DFT results

Formula & Space group & Case & Theory & Remark & Result \\
\hline
bare α-Al2O3(0001) & - & surface O atom (bonded to 5 Al; 4.4 Å below the adsorbate-free surface's top heavy atom; one of 3 alike) beside reacted SiH2I2 (split into SiH (on O), H (on Al) and 2 × I (on Al)), coverage 0.73 per nm² & r2SCAN on r2SCAN+rVV10 geometries & other products may be lower & O Bader charge (ground state) -1.71 e; final-state partial charge on O from Bader analysis, including the charge of the core hole -1.00 e \\
α-quartz SiO2 & P3221 & Ag on Si's site, charge -1 & r²SCAN & - & Bader atomic charge at a single O site (distance to defect centre: 4.0 Å) -1.62 e \\
hydroxylated m-HfO2(-111) with terminal and bridging OH coverages of 2.3 and 2.3 nm⁻² & - & surface O atom (bonded to 3 Hf, and to Hf of the adsorbate; 1.0 Å below the adsorbate-free surface's top heavy atom) beside the adsorbed product of the step (O)2Hf(NEtMe)2* + H2O → (O)2Hf(NEtMe)(OH)* + HNEtMe (earlier: Hf(NEtMe)4 binds at O-H and loses NEtMe as HNEtMe, then the grafted group loses NEtMe as HNEtMe to another O-H), coverage 0.76 × 10¹⁴ cm⁻² & r2SCAN on r2SCAN+rVV10 geometries & the product may have lower forms & O Bader charge (ground state) -1.36 e; final-state partial charge on O from Bader analysis, including the charge of the core hole -0.83 e \\
InGaZnO4 & P2/m & Sn on Ga's site next to a vacancy of Zn, Ga and Zn ordered in rows, charge -1 & r²SCAN & - & Bader atomic charge at a single O site (distance to defect centre: 1.4 Å) -1.27 e; Bader atomic charge at a single O site (distance to defect centre: 1.6 Å) -1.27 e; Bader atomic charge at a single O site (distance to defect centre: 2.7 Å) -1.27 e; Ga Bader charge averaged over 2 atoms located 2.8 Å from the center of the defect 1.93 e; Bader atomic charge at a single O site (distance to defect centre: 2.8 Å) -1.30 e; Zn Bader charge averaged over 2 atoms located 2.8 Å from the center of the defect 1.34 e \\
pristine Ir(111) & - & O atom (bonded to 3 Ir of the surface) of adsorbed atomic O, coverage 0.98 × 10¹⁴ cm⁻² & r2SCAN on r2SCAN+rVV10 geometries & - & O Bader charge (ground state) -0.78 e; final-state partial charge on O from Bader analysis, including the charge of the core hole -0.62 e; increase in the adsorbate's Bader electron population with the core hole (an overestimate of the charge transfer) 0.84 \\
pristine p(2×2)-reconstructed Ge(100) with buckled dimers & - & O atom (bonded to 2 Ge of the surface) of reacted N2O (split into N2 (with no bond to the surface) and O (on Ge)), coverage 0.78 × 10¹⁴ cm⁻² & r2SCAN on r2SCAN+rVV10 geometries & other products may be lower & O Bader charge (ground state) -1.24 e; final-state partial charge on O from Bader analysis, including the charge of the core hole -0.78 e; increase in the adsorbate's Bader electron population with the core hole (an overestimate of the charge transfer) 0.52 \\
β-trisilicon tetranitride & P6_3/m & C_Si-O_N associate, charge -1, on the N site with 3 Si at 1.73 to 1.74 Å, atom: O with 2 Si at 1.63 to 1.64 Å, part of the defect & r²SCAN & - & net Bader charge on O in the ground state -1.63 e \\
anatase (titanium(IV) oxide) & - & F_O-V_Ti associate, q = -3 & r²SCAN & - & O Bader charge averaged over 2 atoms located 2.1 Å from the center of the defect -0.99 e; Bader atomic charge at a single Ti site (distance to defect centre: 2.2 Å) 2.32 e; Bader atomic charge at a single Ti site (distance to defect centre: 2.3 Å) 2.31 e; O Bader charge averaged over 2 atoms located 2.5 Å from the center of the defect -1.01 e; O Bader charge averaged over 4 atoms located 3.1 Å from the center of the defect -1.18 e; Bader atomic charge at a single O site (distance to defect centre: 3.5 Å) -1.05 e \\